Calculations on YCu3P in I4mm with r2SCAN meta-GGA (remark: without LO-TO splitting) yield a maximum zone-center phonon frequency (no LO-TO splitting) of 338 cm^-1.

Calculations on CdZn5Te6 in R3m with r2SCAN meta-GGA (remark: without LO-TO splitting) yield a maximum zone-center phonon frequency (no LO-TO splitting) of 198 cm^-1.

With DFT (PBEsol), we obtain for MoCo2 in Cmcm (at 15 GPa) (remark: without LO-TO splitting) a maximum zone-center phonon frequency (no LO-TO splitting) of 326 cm^-1.

Calculations on Pt3Au2 in P-3m1 with r2SCAN meta-GGA (remark: without LO-TO splitting) yield a maximum zone-center phonon frequency (no LO-TO splitting) of 155 cm^-1.